Calculated properties

With DFT (r2SCAN), we obtain for B2 NiMn (Pm-3m) a net magnetization of 2.39 μB/atom.
Measurements on ZnSe (zincblende, F-43m) find a band gap of 2.7 eV (298 K). Calculations on zinc monoselenide (ZnSe) (P6<sub>3</sub>mc) with DFT (PBE) yield a calculated minimum vertical band gap of 1.159 eV.
With r2SCAN+D3(BJ)-ATM, we obtain for tetragonal Sr2HfNbO6 (P4/mmm, no. 123) (P = 9 GPa) an electronic DOS in a window of about ±0.2 eV centered on the Fermi energy of 0.210 states/eV per atom.
With SevenNet-l3i5 (machine-learned potential), we obtain for AuBiSe4 (P2/m) an incompressibility of 16 GPa.